First-principles data

When Na3CrF6 (space group P21/c) is calculated with r²SCAN+U, the mean electron effective mass is 16.00 m_e.